compound & space group & case & theory & remark & result \\
\hline
Ti$_{2}$ZrMoTe$_{8}$ & P2/m & ultrathin sheet, 1L & rVV10 & not the ground state & formation enthalpy -0.4 eV per atom \\
normal spinel MgAl$_{2}$O$_{4}$ & - & Pb at the Mg position (Pb$_{\mathrm{Mg}}$), 1 out of 8 & DFT-HSE06 & doubtful: two programs disagree under PBEsol & substitution energy 6.7 eV \\
(10$\bar{1}$0)-oriented Zr$_{3}$RhPd$_{2}$Al$_{3}$ surface & P$\bar{6}$2m & 6.2 Å slab & DFT-HSE06 & - & work function φ 3.5 eV \\
Zr$_{8}$ZnCd$_{3}$O$_{2}$ & P1 & - & DFT-HSE06 & - & near-Fermi-level density of states (DOS, window half-width ≈ 0.4 eV) 0.581 states/eV per atom; Zr$_{4}$Zn$_{2}$O–Zr$_{4}$Cd$_{2}$O mixing energy (C2/m endmembers as reference) 12.33 meV per atom \\
Mn$_{4}$Ir$_{2}$Co$_{4}$NiPdGa$_{4}$ & I$\bar{4}$2m & - & DFT-PBEsol & - & near-Fermi-level density of states (DOS, window half-width ≈ 0.4 eV) 0.514 states/eV per atom; spin polarization P close to the Fermi level 33.54 %; maximum spin magnetic moment on a single atom 3.068 Bohr magnetons; Mn$_{2}$IrCo$_{2}$NiGa$_{2}$–Mn$_{2}$IrCo$_{2}$PdGa$_{2}$ mixing energy (P$\bar{4}$m2 endmembers as reference) -0.837 meV per atom \\
ZrPdAs & P6$_{3}$/mmc & Ag at the Pd position (Ag$_{\mathrm{Pd}}$), 1 out of 12 & DFT-HSE06 & doubtful: it includes the strain energy of another functional's geometry & substitution energy 2.0 eV \\
Y$_{4}$Ni$_{2}$SnGe$_{4}$ & P$\bar{1}$ & Ga at the Ge position (Ga$_{\mathrm{Ge}}$) (8-fold site), 1 out of 12 & SevenNet-0 (machine-learned potential) & - & substitution energy 0.3 eV \\
AgCuAsO$_{4}$ & I$\bar{4}$ & Cd at the Ag position (Cd$_{\mathrm{Ag}}$), 1 out of 4 & DFT-r2SCAN & - & lattice parameter a 5.609 angstrom; unit-cell parameter c 6.159 angstrom; avg. dopant–NN distance (4 neighbors) 2.266 angstrom; change in average atomic volume 2.367 % \\
V$_{3}$GaN & Cmcm & neutral Ga-on-vanadium antisite (Ga$_{\mathrm{V}}$) (site 2 of 2), 30-atom host supercell, chemical potentials taken from the elemental phases & DFT-PBEsol & - & defect formation energy 2.1 eV \\
Zr$_{6}$CuBi$_{2}$ & P$\bar{6}$2m & - & MS2 & - & near-Fermi-level density of states (DOS, window half-width ≈ 0.4 eV) 0.820 states/eV per atom \\
2H-CdI$_{2}$ & - & ultrathin sheet, 3L & r2SCAN+rVV10 & - & conduction band minimum below the vacuum level 3.8 eV \\
MgTa$_{3}$Fe$_{8}$ & Cm & neutral missing Fe atom (V$_{\mathrm{Fe}}$) (site 2 of 4), supercell size: 36 atoms & DFT-r2SCAN & - & mean outward NN displacement Δr around the defect -0.095 angstrom; max. displacement of host atoms 0.126 angstrom \\